Computed values

rigid-ion Morse (force field) predicts that BaSrAl4O8 (P1) has an elastic-constant Debye temperature TD of 414.9 K.
PET-OMAD-S (machine-learned potential) gives the lanthanum yttrium gold germanide LaY3Au4Ge4 (C2/m) an elastic-constant Debye temperature TD of 249.8 K.
DFT (PBEsol) gives Cd5S2SeTe2 (Cm) an elastic-constant Debye temperature TD of 183.2 K.
DFT (PBEsol) gives the Pd-Cu compound Pd4Cu5 (Immm) an elastic-constant Debye temperature TD of 336.0 K.
DFT (PBEsol) predicts that the Sr-Pd-Zn compound Sr2Pd2Zn3 (C2/m) has an elastic-constant Debye temperature TD of 239.3 K.
PET-OMAD-S (machine-learned potential) predicts that the La-Ir-Zn-Pd compound La2Ir2ZnPd (C2/m) has an elastic-constant Debye temperature TD of 225.7 K.
DFT (PBEsol) gives the indium gallium antimonide In5GaSb6 (C2) an elastic-constant Debye temperature TD of 201.6 K.
MACE-MPA-0 (machine-learned potential) predicts that In3Au2Sb3P2 (C2/m) has an elastic-constant Debye temperature TD of 166.9 K.
PET-OMat-S (machine-learned potential) predicts that the Ta-Ti-Tl compound Ta4TiTl3 (Cmmm) has an elastic-constant Debye temperature TD of 228.4 K.
DFT (PBEsol) gives Co2C (Pnnm) an elastic-constant Debye temperature TD of 616.4 K.
DFT (r2SCAN) predicts that mercury polonide (HgPo) (P3121) has an elastic-constant Debye temperature TD of 96.83 K.
SevenNet-0 (machine-learned potential) gives Pb2Cd2PAs3 (C2) an elastic-constant Debye temperature TD of 143.4 K.